compound, space group, system, method, remark, result
cubic Nb, Im-3m, complex formed by an interstitial N atom and a single vacancy, RPBE, not checked against measurements, formation energy relative to that of N's most stable site 2.41 eV
monoclinic CuAl, C2/m, "N at a vacancy of Cu near Cu on Al's site, replacing one 2d Al atom, cell with β = 125°", RPBE, not checked against measurements; a lower pair with a displaced host atom isn't counted; probably only metastable against splitting into two defects, "formation energy relative to that of N's most stable site (extreme Cu-rich limit, where a native defect costs no energy) 0.60 eV; formation energy relative to that of N's most stable site (extreme Al-rich limit, where a native defect costs no energy) 1.40 eV; formation energy relative to that of N's most stable site (chemical potentials midway between their two extremes) 1.00 eV"
Al5W, P6322, "interstitial N next to a vacancy of Al, vacancy on the 6g Al site", DFT (r2SCAN), not checked against measurements; probably only metastable against splitting into two defects, "formation energy relative to that of N's most stable site (extreme Al-rich limit, where a native defect costs no energy) 2.16 eV; formation energy relative to that of N's most stable site (extreme W-rich limit, where a native defect costs no energy) 1.63 eV; formation energy relative to that of N's most stable site (chemical potentials midway between their two extremes) 1.90 eV"